DFT results

r2SCAN+rVV10 predicts that antipolar orthorhombic (Pbca) Hf0.5Zr0.5O2 with Ce on 12.5% of the cation sites (clamped to the polar phase's (001) plane at -2% biaxial strain, in its own lowest orientation, one quasi-random Hf14Zr14Ce4O64 cell) (remark: not checked against measurements) has an energy relative to the polar orthorhombic Pca2_1 film of -35.9 meV per formula unit.

PBEsol gives monoclinic (P21/c) HfO2 with La on 6.25% of the cation sites and compensating vacancies on 1.56% of the O sites (clamped to the polar phase's (001) plane at -3% biaxial strain, in its own lowest orientation, one quasi-random Hf30La2O63 cell) (remark: not checked against measurements) an energy relative to the polar orthorhombic Pca2_1 film of -21.4 meV per formula unit.

PBEsol predicts that Pbcn Hf₀.₅Zr₀.₅O₂ (epitaxially strained to the (011) plane of the polar phase at +2% biaxial strain, in its own lowest-energy orientation, single Hf₁₆Zr₁₆O₆₄ SQS) (remark: not checked against measurements) has an energy relative to the polar orthorhombic Pca2_1 film of 103.3 meV per formula unit.

HSE06 on r2SCAN+rVV10 geometries predicts that polar orthorhombic (Pca21) Hf0.5Zr0.5O2 with Sr on 6.25% of the cation sites and compensating vacancies on 3.12% of the O sites (clamped to the polar phase's (001) plane at -2% biaxial strain, in its own lowest orientation, one quasi-random Hf15Zr15Sr2O62 cell) (remark: not checked against measurements) has an energy relative to the polar orthorhombic Pca2_1 film of -27.3 meV per formula unit.

HSE06 on r2SCAN+rVV10 geometries gives orthorhombic antipolar ZrO₂ (space group No. 61, Pbca) containing lanthanum on 6.25% of its cation sites and charge-balancing oxygen vacancies on 1.56% of its O sites (epitaxially strained to the (001) plane of the polar phase at +2% biaxial strain, in its own lowest-energy orientation, single Zr₃₀La₂O₆₃ SQS) (remark: not checked against measurements) an energy relative to the polar orthorhombic Pca2_1 film of -3.5 meV per formula unit.

LDA predicts that Zn-doped tetragonal (P42/nmc) Hf₀.₅Zr₀.₅O₂ with Zn on 3.12% of cation sites and compensating vacancies on 1.56% of O sites (epitaxially strained to the (111) plane of the polar phase at 0% biaxial strain, in its own lowest-energy orientation, single Zr₁₆Hf₁₅ZnO₆₃ SQS) (remark: the same calculation in r2SCAN+rVV10 missed its lab check) has an energy relative to the polar orthorhombic Pca2_1 film of 21.0 meV per formula unit.

PBEsol gives Hf₀.₅Zr₀.₅O₂:Sr (3.12 cat%) in the monoclinic P21/c phase with compensating V_O on 1.56% of sites (epitaxially strained to the (001) plane of the polar phase at +3% biaxial strain, in its own lowest-energy orientation, single Zr₁₆Hf₁₅SrO₆₃ SQS) (remark: not checked against measurements) an energy relative to the polar orthorhombic Pca2_1 film of -103.5 meV per formula unit.

PBEsol predicts that antipolar orthorhombic (Pbca) HfO2 with Sc on 6.25% of the cation sites and compensating vacancies on 1.56% of the O sites (clamped to the polar phase's (111) plane at +1% biaxial strain, in its own lowest orientation, one quasi-random Hf30Sc2O63 cell) (remark: not checked against measurements) has an energy relative to the polar orthorhombic Pca2_1 film of -6.6 meV per formula unit.

r²SCAN predicts that HfO₂ in the orthorhombic Pbcn structure with 6.25% In on the cation sublattice and 1.56% charge-compensating vacancies on the O sublattice (epitaxially strained to the (001) plane of the polar phase at 0% biaxial strain, in its own lowest-energy orientation, single Hf₃₀In₂O₆₃ SQS) (remark: not checked against measurements) has an energy relative to the polar orthorhombic Pca2_1 film of 49.4 meV per formula unit.

r²SCAN gives polar orthorhombic (Pca21) Hf0.5Zr0.5O2 with N on 3.12% of the anion sites and compensating vacancies on 1.56% of the O sites (clamped to the polar phase's (111) plane at +2% biaxial strain, in its own lowest orientation, one quasi-random Hf16Zr16O61N2 cell) (remark: not checked against measurements) an energy relative to the polar orthorhombic Pca2_1 film of 0.0 meV per formula unit.

HSE06 on r2SCAN+rVV10 geometries predicts that ZrO₂ (polar orthorhombic Pca2₁) doped with Be on 3.12% of the cation sublattice and charge-balanced by vacancies on 1.56% of O sites (epitaxially strained to the (001) plane of the polar phase at -2% biaxial strain, in its own lowest-energy orientation, single Zr₃₁BeO₆₃ SQS) (remark: not checked against measurements) has an energy relative to the polar orthorhombic Pca2_1 film of -15.8 meV per formula unit.

r²SCAN predicts that monoclinic (P21/c) ZrO2 (clamped to the polar phase's (101) plane at +2% biaxial strain, in its own lowest orientation) (remark: not checked against measurements) has an energy relative to the polar orthorhombic Pca2_1 film of 11.2 meV per formula unit.